DFT results

Calculations on [WF₂(OH)₃(H₂O)]− in water (octahedral, triplet) with ωB97M-V/SMD//B3LYP-D4 with no outer waters yield a Wiberg bond order from W to F of 0.47, a lowest Wiberg bond order from W to hydroxide of 0.70, a highest Wiberg bond order from W to hydroxide of 0.82 and a Wiberg bond order from W to water of 0.24.